Within r2SCAN, TlNi2Se2 [I4/mmm] is found to have an electrons per atom (filled shells, Tl 6s) of 1.8, a band centre from the Fermi level (filled shells, Tl 6s) of -5.61 eV, an electrons per atom (filled shells, Tl 6p) of 1.0, an electrons per atom (filled shells, Ni 3d) of 8.8, a band centre from the Fermi level (filled shells, Ni 3d) of -2.17 eV and an electrons per atom (filled shells, Se 4p) of 4.6.

Within r2SCAN, V2Rh9Pt [P4/mmm] is found to have an energy of formation of -0.29 eV per atom.

Within r2SCAN+U, CsPbNpCl6 [Imma] is found to have an energy of formation of -1.97 eV per atom.

Ca3LaB24 [Cmmm] was studied in r2SCAN, where its electrons per atom (filled shells, La 5d) equals 1.6, its band centre from the Fermi level (filled shells, La 5d) equals -5.01 eV, its electrons per atom (filled shells, La 4f) equals 0.2, its band centre from the Fermi level (filled shells, La 4f) equals -3.15 eV, its electrons per atom (filled shells, B 2p) equals 2.5 and its band centre from the Fermi level (filled shells, B 2p) equals -5.34 eV.

Rb2IrNb3O12 [R-3m] was studied in r2SCAN, where its field gradient Vzz (Rb) equals 0.37 ×10²¹ V/m², its field gradient's asymmetry (Rb) equals 0.00, its quadrupole coupling size (Rb) equals 1.19 MHz, its highest NQR line (Rb) equals 0.596 MHz, its field gradient Vzz (Nb) equals 9.15 ×10²¹ V/m² and its field gradient's asymmetry (Nb) equals 0.10.

Within r2SCAN+rVV10 shifted to the HSE06 gap, Ba3As2S8 [R-3m] is found to have a calculated onset above band gap of 0.44 eV, an onset of direct absorption at 10 per μm of 3.47 eV, a direct absorption at 589 nm of 0.0054 per μm and an efficiency of an ideal solar cell 0.5 μm thick by direct absorption of 14.1 %.

Within HSE06, Tl2AcMnO6 [P1] is found to have a calculated least direct gap of 1.65 eV and a calculated band gap with spin-orbit coupling of 1.59 eV.

Within r2SCAN, NdNi2B2C [I4/mmm] is found to have a bulk modulus of 184 GPa.

Within r2SCAN+U, YbCu2Mo3O12 [P21/m] is found to have a wavelength (dip in reflectance) of 560 nm and a reflectance (dip in reflectance) of 15 %.

NaAg2TaS4 [I-42m] was studied in r2SCAN+rVV10, where its electrons per atom (filled shells, Ag 4d) equals 9.8, its band centre from the valence band top (filled shells, Ag 4d) equals -3.12 eV, its electrons per atom (filled shells, Ta 5d) equals 3.6, its electrons per atom (filled shells, S 3p) equals 4.8 and its band centre from the valence band top (filled shells, S 3p) equals -2.78 eV.

Ni3Pt [Pnma] was studied in r2SCAN, where its log moment slope with log volume equals 1.00 and its hydrostatic bulk modulus equals 208 GPa.

Ba3Ru2O7 [Cmmm] was studied in r2SCAN+rVV10, where its site moments (Ru) equals 1.16 μB.